With r2SCAN, we obtain for Cs2PdIrO4 (Amm2) a ΔEf of -1.1 eV per atom.
With r2SCAN, we obtain for YRh2Al9 (I41/amd) a small-sphere absorption in water over the 400–700 nm range of 12 μm²/μm³ and a small-sphere absorption in water over the 700–1350 nm range of 4.1 μm²/μm³.
With r2SCAN+rVV10, we obtain for C14H18O12S2Zn (P-1, triclinic) a ΔEf of -0.6 eV per atom.
Calculations on BaSr2Pd (Cmcm) with r2SCAN+rVV10 yield a 5d-projected local density of states at the Fermi level per eV per barium atom of 0.66, a 4d-projected local density of states at the Fermi level per eV per strontium atom of 0.43 and a 4d-projected local density of states at the Fermi level per eV per palladium atom of 0.053.